Within one-shot HSE06 on r2SCAN+rVV10 orbitals and geometries, a free-standing (001) film of 6 cation layers cut from monoclinic (P21/c) HfO2 (2×1 cell, bare, doped with 2 In for Hf and 1 O vacancy per 53 Å² cell, dopants in the second cation layer) (remark: the same calculation in r2SCAN+rVV10 missed its lab check) is found to have an In segregation energy relative to the film centre, negative when favourable of -0.099 eV per In.